Calculated properties

Within RPBE, an ordered alloy with Au on 1 of 16 W sites in wolfram [Im-3m, #229] (W₁₅Au cell in Pm-3m, no net charge, uniaxial-stress tension in [100], other stress components zero) is found to have a true stress at 15% elongation of 18.6 GPa and a true stress at 17.5% elongation of 18.0 GPa.

tantalum trialuminide [I4/mmm, #139] (TiAl3-type (D022) structure, pulled in tension along [001] under a constant hydrostatic pressure of 4 GPa, other stresses allowed to relax, with stress and strain zeroed at the pressurized state) was studied in PBEsol (remark: past the first instability in r2SCAN), where its true stress at 32.5% elongation equals 34.9 GPa.